Computed values

With r²SCAN, we obtain for ZrMnO3 (R3c) a maximum local magnetic moment of 4.09 Bohr magnetons, a saturation magnetisation μ_0M_s of 0.00 T and a min(E_non-FM) − EFM of -48 meV per magnetic atom.